First-principles data

Within r²SCAN, the Zn(Ga)–Va(As) complex in gallium arsenide (GaAs) (charge +2, atom: Ga with 3 As at 2.39 to 2.40 Å, 3.0 Å from the defect) is found to have a ground-state q_Bader(Ga) of 0.62 e and a change in Ga Bader charge relative to the perfect crystal of -0.05 e.
Within r²SCAN on r²SCAN+rVV10 geometries, a Ga atom (bonded to 3 C, and to Ge of the surface) of intact adsorbed GaMe3 on pristine p(2×2)-reconstructed Ge(100) with buckled dimers (at a coverage of 0.78/nm²) (remark: at best metastable, as a reacted form is lower) is found to have a Bader atomic charge q(Ga) in the electronic ground state of 1.17 e, a Bader atomic charge q(Ga) in the core-hole final state, hole charge counted of 1.34 e and an extra electrons in the adsorbate's Bader volumes with the core hole relative to the ground state (overestimate of charge transfer) of 0.35.